r²SCAN gives N at the Cu/rock-salt TaN coincidence interface (Cu(111) ∥ TaN(111), Ta-terminated) (solute coverage 1 atom per 0.72 nm², 13:9 coincidence cell, 13.9° rotation, TaN strained -2.3% and -2.3%) (remark: this method missed its lab check; an idealized interface, with no sites tried inside the TaN; the partner has distorted; the conductor would break within itself first) a Rice-Wang change in cleavage work per impurity atom (negative when embrittling), impurity left on the TaN side of the cleaved interface of -2.27 eV and a ΔW_sep/A, solute on the TaN fracture surface of -0.51 J/m^2.
PBEsol predicts that W at the coincidence interface of Rh(111) with bcc Ta(110) (one solute atom per 0.75 nm², matched at 6:5 surface cells, rotated by 19.5°, Ta strained by -0.4% and -2.4%) (remark: the same calculation in r2SCAN missed its lab check; an idealized interface, with no sites tried inside the Ta; the conductor would break within itself first) has a change in ideal work of separation per segregant atom, Rice-Wang thermodynamic model, segregant on the Ta fracture surface (negative if embrittling) of 3.11 eV.
RPBE predicts that Al substituting for Ti at the Σ3 (112)[1-10] symmetric tilt grain boundary in rock-salt TiN (area per solute atom of 0.88 nm²) (remark: not checked against measurements) has a Rice-Wang strengthening energy per solute atom (positive = strengthening, negative = embrittling), solute in its most stable site on either fracture surface of -0.12 eV.
PBEsol predicts that Ni-for-Rh substitution at the Σ5 (310)[001] symmetric tilt grain boundary in RhAl of CsCl type (area per solute atom of 0.84 nm²) (remark: not checked against measurements) has a Rice-Wang strengthening energy per solute atom (positive = strengthening, negative = embrittling), solute in its most stable site on either fracture surface of 0.11 eV.
PBEsol predicts that Ni substitution for Si at the (114)[1-10] symmetric tilt GB in C11b-type WSi2 (area per solute atom of 0.82 nm²) (remark: not checked against measurements; the fracture surfaces are metastable) has a free-surface minus interface segregation energy per solute atom (Rice-Wang, negative = embrittling), with the solute at its as-cleaved surface site of 1.50 eV.
PBEsol gives substitutional Ti on Al sites at the Al3Sc(111)/TaN(0001) interface (WC-type TaN, N-terminated) (solute coverage 1 atom per 0.87 nm², 1:4 coincidence cell, 0° rotation, TaN strained -1.6% and -1.6%) (remark: the same calculation in r2SCAN missed its lab check; an idealized interface, with no sites tried inside the TaN; a lower, rearranged form isn't counted; the conductor would break within itself first; the fracture surfaces are metastable) a Rice-Wang change in cleavage work per impurity atom (negative when embrittling), impurity left on the Al3Sc side of the cleaved interface of 1.47 eV.
PBEsol gives Na at the Σ9 (114)[1-10] symmetric tilt grain boundary in bcc Mo (one solute atom per 0.84 nm²) (remark: only its sign in r2SCAN was checked against measurements) a Rice-Wang strengthening energy per solute atom (positive = strengthening, negative = embrittling), solute in its most stable site on either fracture surface of -2.67 eV.
PBEsol gives chromium impurity at the CSL Σ5 (210)[001] symmetric tilt boundary in fcc rhodium (area per solute atom of 0.81 nm²) (remark: only its sign in r2SCAN was checked against measurements) a free-surface minus interface segregation energy per solute atom (Rice-Wang, negative = embrittling), with the solute at its as-cleaved surface site of 0.64 eV.
r²SCAN predicts that the (21-31) twin boundary in hcp Ru with S solute (area per solute atom of 0.93 nm²) (remark: only its sign was checked against measurements; the host has moments that may be an artifact) has a Rice-Wang strengthening energy per solute atom (positive = strengthening, negative = embrittling), solute in its most stable site on either fracture surface of -2.68 eV and an areal change in separation energy caused by the solute, for the most favorable site on either fracture surface of -0.46 J/m^2.
RPBE+D4 gives Al at the coincidence interface of Rh(111) with two sheets of graphene (one solute atom per 0.81 nm², matched at 13:16 surface cells, rotated by 13.9°, graphene strained by -1.6% and -1.6%) (remark: the same calculation in r2SCAN missed its lab check; an idealized interface, with no sites tried inside the graphene; its dispersion energy is unsure; its electronic state is unsure) a change in ideal work of separation per segregant atom, Rice-Wang thermodynamic model, segregant on the Rh fracture surface (negative if embrittling) of -0.09 eV.
PBEsol predicts that interstitial C at the coincidence interface of Si-terminated CoSi2(111) with β-Si3N4(0001) (solute coverage 1 atom per 0.49 nm², 4:1 coincidence cell, 0° rotation, Si3N4 strained -1.2% and -1.2%) (remark: the same calculation in r2SCAN missed its lab check; an idealized interface, with no sites tried inside the Si3N4; it's nearly two separate defects in one place; depends on the coverage, as the cell is narrow; the fracture surfaces are metastable; holds only for this coverage, as the guest rebuilds the face; includes a transfer of charge that parted faces wouldn't have) has a Rice-Wang change in cleavage work per impurity atom (negative when embrittling), impurity left on the Si3N4 side of the cleaved interface of -1.17 eV.
RPBE gives Ru substituting for Ni at the Σ11 (113)[1-10] symmetric tilt grain boundary in fluorite NiSi2 (one solute atom per 0.72 nm²) (remark: not checked against measurements; the cut leaves faces that lie above the crystal's plain ones) a free-surface minus interface segregation energy per solute atom (Rice-Wang, negative = embrittling), with the solute at its as-cleaved surface site of 0.81 eV.
r²SCAN predicts that beryllium impurity at the CSL Σ5 (310)[001] symmetric tilt boundary in fcc copper (area per solute atom of 0.81 nm²) (remark: only its sign was checked against measurements) has a Rice-Wang strengthening energy per solute atom (positive = strengthening, negative = embrittling), solute in its most stable site on either fracture surface of 0.46 eV and an areal change in separation energy caused by the solute, for the most favorable site on either fracture surface of 0.09 J/m^2.
RPBE gives interstitial B at the coincidence interface of tetragonal WSi2(110) with N-terminated TiN(111) (solute coverage 1 atom per 0.71 nm², 4:9 coincidence cell, 0.2° rotation, TiN strained 1.2% and 0.4%) (remark: the same calculation in r2SCAN missed its lab check; an idealized interface, with no sites tried inside the TiN; the fracture surfaces are metastable) a Rice-Wang change in cleavage work per impurity atom (negative when embrittling), impurity left on the TiN side of the cleaved interface of -1.59 eV.
r²SCAN predicts that Co-for-Ni substitution at the Σ5 (210)[001] symmetric tilt grain boundary in NiAl of CsCl type (area per solute atom of 0.73 nm²) (remark: not checked against measurements; the host has moments that may be an artifact) has a Rice-Wang strengthening energy per solute atom (positive = strengthening, negative = embrittling), solute in its most stable site on either fracture surface of -0.06 eV, an areal change in separation energy caused by the solute, for the most favorable site on either fracture surface of -0.01 J/m^2 and a surface segregation energy from a substitutional site in bulk NiAl, solute at its most stable site on either fracture surface (negative if bound) of -0.04 eV.
r²SCAN predicts that P substituting for Si at the coincidence interface of Pnma NiSi(010) with Ta-terminated WC-type TaN(0001) (solute coverage 1 atom per 1.42 nm², 5:19 coincidence cell, 7.4° rotation, TaN strained 3.5% and -3%) (remark: this method missed its lab check; an idealized interface, with no sites tried inside the TaN; the host has moments that may be an artifact; the conductor would break within itself first) has a Rice-Wang change in cleavage work per impurity atom (negative when embrittling), impurity left on the TaN side of the cleaved interface of -0.67 eV and a ΔW_sep/A, solute on the TaN fracture surface of -0.08 J/m^2.